Simulation summary

1. Ba8Mg2Ag [C2/m]: DFT-r2SCAN bulk modulus 12 GPa